First-principles data

Pd<sub>2</sub>Pt<sub>3</sub>Zn<sub>4</sub>(0001) (P-3m1) (8.0 Å thick film) was studied in BLYP (remark: doubtful), where its work function equals 4.52 eV.
Within HSE06, a neutral Re vacancy (V_Re) in a sheet of ZrReS₄ (calculated in a cell of 36 atoms) is found to have a work function of 6.03 eV.
The (100) surface of Ga2BiSbO8 (Cmmm) (9.7 Å film) was studied in r²SCAN+D3(BJ), where its work function equals 7.32 eV.
The (100) surface of CrB-type VB (Cmcm) (7.5 Å film) was studied in PBEsol, where its work function equals 4.20 eV.
Au<sub>3</sub>Ca<sub>2</sub>Y(010) (Cmmm) (7.6 Å thick film) was studied in r²SCAN, where its work function equals 2.88 eV.
Within HSE06, CrGa<sub>2</sub>Ir(110) (Fm-3m) (4.3 Å thick film) is found to have a work function of 4.71 eV.
Within GAM, IrLaZn(11-20) (P-6m2) (10.8 Å thick film) is found to have a work function of 3.47 eV.
Within HSE06, a (010)-oriented film of Al<sub>7</sub>Ga<sub>2</sub>W<sub>2</sub> (ca. 12 Å thick, in the ordered crystal's own setting, outermost Ga sites occupied by In) is found to have a work function of 4.37 eV.
AuInSb(110) (F-43m) (11.8 Å thick film) was studied in PBEsol, where its work function equals 4.39 eV.
Within r²SCAN+D3(BJ)-ATM, Cu<sub>8</sub>Ti(110) (I4/mmm) (10.9 Å thick film) is found to have a work function of 4.48 eV.
MoNb<sub>2</sub>W(110) (Fm-3m) (4.5 Å thick film) was studied in BEEF-vdW, where its work function equals 4.60 eV.
Within HSE12s, FePt<sub>2</sub>(001) (I4/mmm) (5.7 Å thick film) (remark: doubtful) is found to have a work function of 5.17 eV.
Within PBEsol, a (110) slab of YbCeSe₃ (Cmcm) (thickness t = 11.4 Å) is found to have a work function of 4.60 eV.
Cu<sub>4</sub>La<sub>3</sub>Pt<sub>2</sub>(110) (C2/m) (7.9 Å thick film) was studied in r²SCAN, where its work function equals 3.15 eV.
The (100) surface of MnAuAg (I4mm) (8.3 Å film) was studied in HSE06, where its work function equals 4.03 eV.
Ag<sub>4</sub>La<sub>5</sub>(010) (C2/m) (8.0 Å thick film) was studied in PBEsol, where its work function equals 2.99 eV.
Within r²SCAN, Fe<sub>3</sub>Ni<sub>5</sub>Pt<sub>2</sub>(110) (P4/mmm) (7.3 Å thick film) is found to have a work function of 4.80 eV.
Within rev-vdW-DF2, the (11-20) surface of AlBiS2 (R-3m) (8.7 Å film) is found to have a work function of 4.93 eV.
A (101)-oriented film of Sb<sub>2</sub>Sr<sub>2</sub>Te (ca. 12 Å thick, in the ordered crystal's own setting, outermost Sb sites occupied by Nb) was studied in vdW-DF3-opt1, where its work function equals 3.01 eV.
The (110) surface of Sc2IrAg (Fm-3m) (6.9 Å film) was studied in PBEsol, where its work function equals 3.89 eV.
Within PBEsol, the (110) surface of TiFe3Al2 (P4/mmm) (12.2 Å film) is found to have a work function of 4.66 eV.
Within r²SCAN, Al<sub>2</sub>PtSr(11-20) (R-3m) (6.5 Å thick film) is found to have a work function of 3.66 eV.
A (110)-oriented film of CaNbRh<sub>2</sub> (ca. 9 Å thick, in the ordered crystal's own setting, outermost Ca sites occupied by Li) was studied in HISS, where its work function equals 3.97 eV.
Within BEEF-vdW, PdPt<sub>8</sub>(110) (I4/mmm) (5.9 Å thick film) is found to have a work function of 5.84 eV.
AgAuBiSe<sub>3</sub>(010) (P2<sub>1</sub>/m) (6.1 Å thick film) was studied in HSE06, where its work function equals 4.93 eV.
MgPt<sub>2</sub>Si<sub>2</sub>Sr(10-10) (P-3m1) (11.0 Å thick film) was studied in HSE06, where its work function equals 4.46 eV.
C<sub>4</sub>NbTa<sub>4</sub>(001) (I4/m) (4.4 Å thick film) was studied in PBEsol, where its work function equals 3.54 eV.
Within r²SCAN, the (11-20) surface of Mo3Ru2Ni (P-6m2) (8.2 Å film) is found to have a work function of 4.11 eV.
A (100)-oriented film of GeSbTa (ca. 7 Å thick, in the ordered crystal's own setting, outermost Ta sites occupied by Zr) was studied in PBEsol, where its work function equals 3.93 eV.
The (110) surface of TiNb2Mo3 (P4/mmm) (9.0 Å film) was studied in r²SCAN, where its work function equals 4.52 eV.
TiZn<sub>6</sub>(0001) (R-3m) (20.7 Å thick film) was studied in r²SCAN+rVV10, where its work function equals 4.01 eV.
Within r²SCAN, N<sub>5</sub>Sn<sub>2</sub>Ti<sub>3</sub>(100) (C2/m) (10.0 Å thick film) is found to have a work function of 3.77 eV.